Crystal; Symmetry; Method; Electronic DOS in a window of about ±0.4 eV centered on the Fermi energy [states/eV per atom]
In2AlP3; Cmcm, orthorhombic; r2SCAN; 0.402